Calculated properties

## LaAgO2 (space group P6_3/mmc, No. 194)
GGA-PBEsol results
min. optical phonon freq. at Γ (imag. as negative): 25.70 cm^-1

## GeSiO4 (space group I41md), +1% uniaxial strain along [110]
GW (G0W0 from r²SCAN) results
calculated band gap: 6.05 eV